Simulation summary

Compound & Space group & Method & K0 [GPa] \\
\hline
YLu3Zn4P4O4 & Pm & MACE-MPA-0+D3(BJ) (machine-learned potential) & 115 \\
CaPtSi & P213 & GGA-PBEsol & 90 \\
Zr₅Sc₃Si (zirconium scandium silicide) & Fmm2, no. 42 & MACE-MPA-0 (machine-learned potential) & 81 \\
intermetallic RuRh₃ & I4/mmm, no. 139 & GGA-PBEsol & 310 \\
CsK₂InF₄ (cesium potassium indium fluoride) & Cm, no. 8 & r²SCAN & 19 \\
Sc4InC2S & P-6m2 & PET-OMat-S (machine-learned potential) & 88 \\
CsRbAg₆Te₂S₂ & Cm, no. 8 & MACE-MPA-0 (machine-learned potential) & 12 \\
Cu₂ZrSSeTe & C2/m, no. 12 & GGA-PBEsol & 45 \\